First-principles data

Within RPBE//rev-vdW-DF2, the reaction Pt(C2H5)F5* → Pt(C2H4)F5* + H* on Pt(111) (remark: further bonds break past the saddle) is found to have an intrinsic activation energy of the surface step, from the adsorbed reactant of 1.36 eV.